First-principles data

According to DFT-LDA, RbIBrCl (space group R3m) (remark: doubtful: it includes the strain energy of another functional's geometry) has a mixing energy relative to RbIBr₂ and RbICl₂ in the R3̄m structure of 4.951 meV atom⁻¹.